Simulation summary

When Ni6SbTe2 (I4mm, #107) is calculated with r2SCAN meta-GGA, the EFG tensor eigenvalue V_zz for Sb is -2.34 ×10²¹ V/m², the Sb-site field-gradient asymmetry parameter is 0.00, the abs(C_Q) for Sb is 30.8 MHz and the highest nuclear quadrupole resonance frequency of antimony is 9.23 MHz.